First-principles data

Formula	Symmetry	Case	Theory	Remark	Result
tetragonal RhCu4Al5	P4/m	-	PBEsol+DMFT	-	largest screened d-shell local moment in the paramagnetic phase 0.045 Bohr magnetons; largest instantaneous d-electron local moment 1.059 Bohr magnetons; effective mass enhancement 1.014
orthorhombic LuVO3 (001) surface	Pnma	10.3 Å thick layer	PBEsol+DMFT	-	largest screened d-shell local moment in the paramagnetic phase 1.917 Bohr magnetons; largest instantaneous d-electron local moment 2.138 Bohr magnetons
tetragonal Hf3NbCN2 (100) surface	I4mm	4.5 Å thick layer	PBEsol+DMFT	-	largest screened d-shell local moment in the paramagnetic phase 0.113 Bohr magnetons; largest instantaneous d-electron local moment 1.651 Bohr magnetons; effective mass enhancement 1.051
tetragonal Co3Al2Si	P4/mmm	-	PBEsol+DMFT	-	largest screened d-shell local moment in the paramagnetic phase 0.266 Bohr magnetons; largest instantaneous d-electron local moment 1.326 Bohr magnetons
tetragonal MgMnPd14	P4/mmm	-	PBEsol+DMFT	-	largest screened d-shell local moment in the paramagnetic phase 4.076 Bohr magnetons; largest instantaneous d-electron local moment 4.150 Bohr magnetons
trigonal CsFeS2O8	P-3	point defect N(O) (2-fold site), with 4.17% nitrogen	PBEsol+DMFT	not the ground state	largest screened d-shell local moment in the paramagnetic phase 4.734 Bohr magnetons; largest instantaneous d-electron local moment 4.758 Bohr magnetons
monoclinic CoPt3Ni2Al5Cd	C2/m	closely spaced impurity pair	PBEsol+DMFT	not the ground state	largest screened d-shell local moment in the paramagnetic phase 0.817 Bohr magnetons; largest instantaneous d-electron local moment 1.491 Bohr magnetons
tetragonal CrN	I4/mmm	point defect H(N), substitution level 1/16	PBEsol+DMFT	-	largest screened d-shell local moment in the paramagnetic phase 2.636 Bohr magnetons; largest instantaneous d-electron local moment 2.900 Bohr magnetons
Cu2CdSnTe4	I-42m	Mn substituting for Cu, 10% Mn	PBEsol+DMFT	-	largest screened d-shell local moment in the paramagnetic phase 4.793 Bohr magnetons; largest instantaneous d-electron local moment 4.816 Bohr magnetons
tetragonal MnFe4 (001) surface	I4/mmm	14.0 Å thick layer	PBEsol+DMFT	-	largest screened d-shell local moment in the paramagnetic phase 2.628 Bohr magnetons; largest instantaneous d-electron local moment 2.829 Bohr magnetons
tetragonal ZrMnRh2	P4/mmm	neutral point defect Vac(Mn), calculated in a cell of 32 atoms	PBEsol+DMFT	not the ground state	largest screened d-shell local moment in the paramagnetic phase 3.943 Bohr magnetons; largest instantaneous d-electron local moment 4.049 Bohr magnetons
Li3NbO4	I-43m	Cd substituting for Li, 1 in 12	PBEsol+DMFT	-	largest screened d-shell local moment in the paramagnetic phase 0.794 Bohr magnetons; largest instantaneous d-electron local moment 1.504 Bohr magnetons
hexagonal Y2Co12P7	P-6	-	PBEsol+DMFT	-	largest screened d-shell local moment in the paramagnetic phase 0.445 Bohr magnetons; largest instantaneous d-electron local moment 1.472 Bohr magnetons
LiMn3S4F2	P-3m1	Cl substituting for S (3-fold site), 1 in 12	PBEsol+DMFT	-	largest screened d-shell local moment in the paramagnetic phase 4.641 Bohr magnetons; largest instantaneous d-electron local moment 4.679 Bohr magnetons
Zr3Co8In	P3m1	Hf substituting for Zr (next to 12 Co and 4 Zr), 16.7% Hf	PBEsol+DMFT	-	largest screened d-shell local moment in the paramagnetic phase 0.347 Bohr magnetons; largest instantaneous d-electron local moment 1.489 Bohr magnetons
orthorhombic FeB	Cmcm	point defect Zr(Fe), substitution level 1/12	PBEsol+DMFT	-	largest screened d-shell local moment in the paramagnetic phase 0.849 Bohr magnetons; largest instantaneous d-electron local moment 1.860 Bohr magnetons
tetragonal RhCoNiAl	I-4m2	-	PBEsol+DMFT	-	largest screened d-shell local moment in the paramagnetic phase 0.989 Bohr magnetons; largest instantaneous d-electron local moment 1.633 Bohr magnetons
Ir2Co5	C2/m	(001) surface, 16.8 Å film	PBEsol+DMFT	-	largest screened d-shell local moment in the paramagnetic phase 1.147 Bohr magnetons; largest instantaneous d-electron local moment 1.773 Bohr magnetons; effective mass enhancement 2.029
cubic NbMn4In	F-43m	neutral point defect Vac(Nb), calculated in a cell of 24 atoms	PBEsol+DMFT	-	largest screened d-shell local moment in the paramagnetic phase 3.311 Bohr magnetons; largest instantaneous d-electron local moment 3.530 Bohr magnetons
D019 MoIr3	-	point defect Co(Mo), with 16.7% cobalt	PBEsol+DMFT	-	largest screened d-shell local moment in the paramagnetic phase 1.235 Bohr magnetons; largest instantaneous d-electron local moment 1.760 Bohr magnetons
cubic CuGaCr4S8	F-43m	neutral point defect Vac(Cr), calculated in a cell of 28 atoms	PBEsol+DMFT	not the ground state	largest screened d-shell local moment in the paramagnetic phase 3.095 Bohr magnetons; largest instantaneous d-electron local moment 3.314 Bohr magnetons
tetragonal Fe2ZnAl	I4/mmm	-	PBEsol+DMFT	-	largest screened d-shell local moment in the paramagnetic phase 1.679 Bohr magnetons; largest instantaneous d-electron local moment 2.204 Bohr magnetons
tetragonal TiMn2Al	P4/mmm	-	PBEsol+DMFT	-	largest screened d-shell local moment in the paramagnetic phase 1.652 Bohr magnetons; largest instantaneous d-electron local moment 2.480 Bohr magnetons
baddeleyite-type TiO2	-	-	PBEsol+DMFT	-	largest screened d-shell local moment in the paramagnetic phase 0.000 Bohr magnetons; largest instantaneous d-electron local moment 1.164 Bohr magnetons